DFT results

ordered In0.75Ga0.25Sb in No. 121
functional: r2SCAN+rVV10
heat of formation: -0.20 eV atom⁻¹

ZrGa2Si in No. 139
functional: DFT (r2SCAN)
heat of formation: -0.39 eV atom⁻¹